Calculated properties

We ran r2SCAN+rVV10 on non-crystalline HfAlSiOxNy (Hf:Al:Si = 50:39:11, O:N = 87:13) (remark: a learned potential made the glass) and found that its density is 6.746 g/cm³, its Young's modulus is 160 GPa, its mean coordination of the cations is 5.33, its mean bond length is 1.977 Å and its formation energy is -3.17 eV/atom. We ran r2SCAN with HSE06's shift on non-crystalline Ti0.89Si0.11O2 (remark: a learned potential made the glass) and found that its calculated Tauc gap is 4.05 eV and its refractive index at 633 nm is 2.295. We ran r2SCAN+D3 on non-crystalline As27Se22.9Si11Te39.1 (remark: a learned potential made the glass) and found that its formation energy is -0.0196 eV/atom. We ran r2SCAN with HSE06's shift on amorphous Hf72Si19Zr9 oxynitride with 50% N (remark: a learned potential made the glass) and found that its calculated Tauc gap is 3.46 eV and its refractive index at 633 nm is 2.379. When non-crystalline In0.72Zn0.28O1.36 is calculated with r2SCAN+rVV10 (remark: a learned potential made the glass), the density is 6.615 g/cm³, the Young's modulus is 101 GPa, the mean coordination of the cations is 5.22, the mean bond length is 2.119 Å and the formation energy is -1.72 eV/atom. We ran HSE06 on non-crystalline As31Ge18S43.9Te7.1 (remark: a learned potential made the glass) and found that its calculated gap without tail states is 2.28 eV. When non-crystalline SiAlOxNy (Si:Al = 76:24, O:N = 81:19) is calculated with r2SCAN with HSE06's shift (remark: a learned potential made the glass), the calculated Tauc gap is 6.00 eV and the refractive index at 633 nm is 1.625. We ran r2SCAN+rVV10 on non-crystalline HfBaAlOxNy (Hf:Ba:Al = 68:19:13, O:N = 69:31) (remark: a learned potential made the glass) and found that its density is 7.909 g/cm³, its Young's modulus is 114 GPa, its mean coordination of the cations is 5.82, its mean bond length is 2.253 Å and its formation energy is -2.93 eV/atom. We ran r2SCAN+rVV10 on non-crystalline In0.51Zn0.38Hf0.11O1.365 (remark: a learned potential made the glass) and found that its density is 6.861 g/cm³, its Young's modulus is 109 GPa, its mean coordination of the cations is 5.17, its mean bond length is 2.098 Å and its formation energy is -1.96 eV/atom. We ran r²SCAN on non-crystalline Ge44Se39Te17 (remark: a learned potential made the glass) and found that its static dielectric constant is 19.4. We ran r2SCAN with HSE06's shift on non-crystalline In0.4Zn0.26Al0.23Sn0.11O1.425 (remark: a learned potential made the glass) and found that its refractive index at 633 nm is 1.993. We ran r2SCAN+rVV10 on non-crystalline Hf0.63Zr0.16Sc0.14Y0.07O1.895 (remark: a learned potential made the glass) and found that its density is 7.893 g/cm³, its Young's modulus is 148 GPa, its mean coordination of the cations is 6.44, its mean bond length is 2.132 Å and its formation energy is -3.74 eV/atom. We ran r²SCAN on non-crystalline AlLaHfZrOxNy (Al:La:Hf:Zr = 60:28:6:6, O:N = 56:44) (remark: a learned potential made the glass) and found that its static dielectric constant is 16.7. When non-crystalline Si0.54La0.34P0.12O1.89 is calculated with r2SCAN+rVV10 (remark: a learned potential made the glass), the density is 3.860 g/cm³, the Young's modulus is 67.7 GPa, the mean coordination of the cations is 5.12, the mean bond length is 2.054 Å and the formation energy is -3.21 eV/atom. We ran r2SCAN with HSE06's shift on non-crystalline Zr0.65Hf0.27Ba0.08O1.92 (remark: a learned potential made the glass) and found that its calculated Tauc gap is 5.19 eV and its refractive index at 633 nm is 2.094. We ran r²SCAN on amorphous Y76Zr24 oxide (remark: a learned potential made the glass) and found that its static dielectric constant is 20.6. We ran r²SCAN on non-crystalline Ge38Se33Te29 (remark: a learned potential made the glass) and found that its static dielectric constant is 15.7. When non-crystalline In0.58Sn0.21Zn0.21O1.5 is calculated with r2SCAN+rVV10 (remark: a learned potential made the glass), the density is 6.559 g/cm³, the Young's modulus is 108 GPa, the mean coordination of the cations is 5.39, the mean bond length is 2.109 Å and the formation energy is -1.73 eV/atom. When non-crystalline Zr0.86Bi0.09Ti0.05O1.955 is calculated with r2SCAN with HSE06's shift (remark: a learned potential made the glass), the calculated Tauc gap is 4.64 eV and the refractive index at 633 nm is 2.234. We ran r2SCAN with HSE06's shift on non-crystalline As27Ge22Se51 (remark: a learned potential made the glass; this method failed a lab check: Tauc gap, between like materials) and found that its calculated Tauc gap is 1.46 eV. We ran r2SCAN with HSE06's shift on non-crystalline SiAlBOxNy (Si:Al:B = 42:30:28, O:N = 85:15) (remark: a learned potential made the glass) and found that its calculated Tauc gap is 6.00 eV and its refractive index at 633 nm is 1.570. When amorphous Al51Ca27Ba22 oxynitride with 50% N is calculated with r²SCAN (remark: a learned potential made the glass), the static dielectric constant is 13.7. We ran r2SCAN with HSE06's shift on non-crystalline Ti0.38Al0.3Si0.17Nb0.15O1.925 (remark: a learned potential made the glass) and found that its calculated Tauc gap is 4.30 eV and its refractive index at 633 nm is 2.009. When amorphous Zr82Si18 oxide is calculated with r²SCAN (remark: a learned potential made the glass), the static dielectric constant is 18.6.